{"compound": "ZrHfO4", "space_group": "Pc", "system": "C on the O site neighboring H in an interstitial position, at an O site coordinated by 1 Hf and 2 Zr (mean distance 2.11 Å), magnetic moment 0 μB in charge state +3 and 1 μB in charge state +2, metastable configuration in charge state +2", "method": "HISS", "remark": "it has rearranged away from the named sites; one charge is never the lowest (negative U)", "ΔQ in the one-dimensional configuration coordinate diagram (+3/+2) [amu^½ Å]": 4.12, "maximum displacement of any atom between the q = +3 and q = +2 geometries [Å]": 0.45}
{"compound": "amorphous ternary oxide containing indium and zinc in a mole ratio of 2 to 1", "system": "O atom (bonded to 4 In; 3.43 Å from the defect) at interstitial H (charge +1; as a hydroxyl; nearest metals Zn at 2.3 Å, In at 2.6 Å, In at 2.7 Å, In at 2.8 Å and In at 3.0 Å)", "method": "r2SCAN", "remark": "such values missed their lab check; a learned potential made the glass; the sign means little, as η is near 1", "¹⁷O NMR quadrupolar coupling parameter C_Q [MHz]": 1.04, "electric field gradient asymmetry parameter": 0.99}